First-principles data

Within HSE, F adsorbed on free-standing single-layer h-BN (remark: such values missed their lab check) is found to have a transition level above valence band (0/-1) of 1.35 eV and a transition level relative to the vacuum level (0/-1) of -5.22 eV.